Calculated properties

- oxygen at the asymmetric Σ75 (3 -4 0)/(2 -11 10) grain boundary with 52.2° misorientation in body-centered cubic molybdenum, lowest arrangement found, 2.69 solute atoms per nm²: r2SCAN (remark: the solute changed the boundary's structure) minimum O–Mo separation 2.03 Å, mean Bader charge QB per O impurity atom -1.21 e, average Voronoi volume of the O solute atoms 11.4 Å^3
- Mo3Al (Pm-3n), O trapped at a vacancy of Al, O next to 4 Mo: r2SCAN d_min(O-Mo) 1.99 Å, O offset from the closest perfect-lattice Al position (a vacancy) 1.11 Å